First-principles data

monoclinic GaZnAgPo₃ [Cm] by r2SCAN+rVV10 → phonon mean-free-path at a normalised accumulated thermal conductivity of 0.5 at 300 K (Peierls–Boltzmann equation, r²SCAN) 8.8 nm, τ_4ph⁻¹/τ_tot⁻¹ for heat-carrying modes (r2SCAN-BTE, T = 300 K) 35.3 %
orthorhombic Al₈SiO₁₄ [Pmc2₁] by r2SCAN+rVV10 → phonon mean-free-path at a normalised accumulated thermal conductivity of 0.5 at 300 K (Peierls–Boltzmann equation, r²SCAN) 25.7 nm, τ_4ph⁻¹/τ_tot⁻¹ for heat-carrying modes (r2SCAN-BTE, T = 300 K) 4.1 %
LuMn2O5 [Pbam] by r2SCAN → phonon mean-free-path at a normalised accumulated thermal conductivity of 0.5 at 300 K (Peierls–Boltzmann equation, r²SCAN) 74.5 nm, τ_4ph⁻¹/τ_tot⁻¹ for heat-carrying modes (r2SCAN-BTE, T = 300 K) 4.2 %
Ni2GeO4 [Fd-3m] by r2SCAN → phonon mean-free-path at a normalised accumulated thermal conductivity of 0.5 at 300 K (Peierls–Boltzmann equation, r²SCAN) 197.1 nm, τ_4ph⁻¹/τ_tot⁻¹ for heat-carrying modes (r2SCAN-BTE, T = 300 K) 3.0 %
orthorhombic MoYN₂ [Pnma] by r2SCAN → phonon mean-free-path at a normalised accumulated thermal conductivity of 0.5 at 300 K (Peierls–Boltzmann equation, r²SCAN) 61.1 nm, τ_4ph⁻¹/τ_tot⁻¹ for heat-carrying modes (r2SCAN-BTE, T = 300 K) 2.0 %
trigonal MgSb₄Te₇ [P-3m1] by r2SCAN+rVV10 → phonon mean-free-path at a normalised accumulated thermal conductivity of 0.5 at 300 K (Peierls–Boltzmann equation, r²SCAN) 10.9 nm, isotopically pure average lattice thermal conductivity at 300 K (r2SCAN, BTE) 1.26 W/m-K, τ_4ph⁻¹/τ_tot⁻¹ for heat-carrying modes (r2SCAN-BTE, T = 300 K) 8.5 %, highest principal lattice thermal conductivity (LTC) at 300 K from an r2SCAN phonon BTE calculation 1.67 W/m-K
orthorhombic Be₂ZnS₃ [Fdd2] by r2SCAN → phonon mean-free-path at a normalised accumulated thermal conductivity of 0.5 at 300 K (Peierls–Boltzmann equation, r²SCAN) 346.4 nm, isotopically pure average lattice thermal conductivity at 300 K (r2SCAN, BTE) 20.51 W/m-K, τ_4ph⁻¹/τ_tot⁻¹ for heat-carrying modes (r2SCAN-BTE, T = 300 K) 4.6 %
cubic ordered Hg₀.₇₅Cd₀.₂₅Te [P-43m] by r2SCAN → phonon mean-free-path at a normalised accumulated thermal conductivity of 0.5 at 300 K (Peierls–Boltzmann equation, r²SCAN) 19.9 nm, τ_4ph⁻¹/τ_tot⁻¹ for heat-carrying modes (r2SCAN-BTE, T = 300 K) 43.7 %, increase in κL from natural abundance to isotopically pure at 300 K in r2SCAN 0.2 %
La2C2Te [C2/c] by r2SCAN → phonon mean-free-path at a normalised accumulated thermal conductivity of 0.5 at 300 K (Peierls–Boltzmann equation, r²SCAN) 15.2 nm, τ_4ph⁻¹/τ_tot⁻¹ for heat-carrying modes (r2SCAN-BTE, T = 300 K) 14.0 %
CdBiP [C2] by r2SCAN+rVV10 → phonon mean-free-path at a normalised accumulated thermal conductivity of 0.5 at 300 K (Peierls–Boltzmann equation, r²SCAN) 26.5 nm, τ_4ph⁻¹/τ_tot⁻¹ for heat-carrying modes (r2SCAN-BTE, T = 300 K) 11.0 %
trigonal MoTeSe [P-3m1] by r2SCAN+rVV10 → phonon mean-free-path at a normalised accumulated thermal conductivity of 0.5 at 300 K (Peierls–Boltzmann equation, r²SCAN) 102.3 nm, isotopically pure average lattice thermal conductivity at 300 K (r2SCAN, BTE) 22.71 W/m-K, τ_4ph⁻¹/τ_tot⁻¹ for heat-carrying modes (r2SCAN-BTE, T = 300 K) 2.9 %
β-Al2TiO5 [Cmcm] by r2SCAN → phonon mean-free-path at a normalised accumulated thermal conductivity of 0.5 at 300 K (Peierls–Boltzmann equation, r²SCAN) 88.9 nm, τ_4ph⁻¹/τ_tot⁻¹ for heat-carrying modes (r2SCAN-BTE, T = 300 K) 8.0 %, largest principal value of the lattice thermal conductivity tensor at 300 K calculated with the r²SCAN functional 13.33 W/m-K